First-principles data

C10H16O10Zn (P-1) by r2SCAN+rVV10 shifted to the HSE06 gap => refractive index at 589 nm (at 49° from a) 1.51, refractive index at 589 nm (at 36° from c) 1.79, refractive index at 589 nm (at 42° from a) 1.82
BaAg4 (Fmmm) by r²SCAN => states at the Fermi level 0.23 per eV per atom
Pd3ScO6 (Cmmm) by r²SCAN => elastic constant (C44) 31.8 GPa, elastic constant (C55) 57.3 GPa, elastic constant (C66) 85.0 GPa
AuPbSb (P63mc) by HSE06 => theoretical band gap 0.0 eV
HfTaSe4 (C2/m) by r2SCAN+rVV10 => resistivity times mean free path along worst axis 220 ×10⁻¹⁶ Ω m²
silver tungsten sulfide (P-42m) by r2SCAN+rVV10 => hole mass (in the ab plane) 0.58 m_e, hole mass (along c) 3.0 m_e
Hf3TiV8 (Cm) by r²SCAN => net magnetic moment 0.3 μB per atom
Na2Mg2F7 (Fd-3m) by r²SCAN => theoretical band gap 0.0 eV